Computed values

r2SCAN+rVV10 gives Mo5NiP2 (I4/mcm, no. 140) a mean atomic volume of 13.8 Å³/atom.